Compound, Symmetry, Case, Theory, Result
trigonal K2SiH6, -, -, r²SCAN+D3(BJ), lowest optical-branch frequency at the BZ center (negative for an imaginary mode) 119.2 1/cm; mean high-frequency relative permittivity 3.094; static refractive index n(0) averaged over directions 1.759; double refraction (n_e − n_o) -0.051
tetragonal TiTa2W3, P4/mmm, -, GGA-PBEsol, lowest optical-branch frequency at the BZ center (negative for an imaginary mode) 64.25 1/cm
tetragonal Rb2KTeH, P4/mmm, "ε_[100] = +3%, uniaxial", r²SCAN+D3(BJ)-ATM, lowest optical-branch frequency at the BZ center (negative for an imaginary mode) 35.78 1/cm; mean high-frequency relative permittivity 3.579; static refractive index n(0) averaged over directions 1.892
trigonal Al2PAs, P3m1, -, GGA-PBEsol, lowest optical-branch frequency at the BZ center (negative for an imaginary mode) 82.39 1/cm; direction-averaged lattice contribution to the thermal conductivity at 300 K 45.70 W/(m K); lattice thermal conductivity perpendicular to the c axis at 300 K 50.80 W/(m K); lattice contribution to the c-axis thermal conductivity at 300 K 35.49 W/(m K); Tr(κ_L)/3 at 300 K with zero isotopic mass variance 45.70 W/(m K)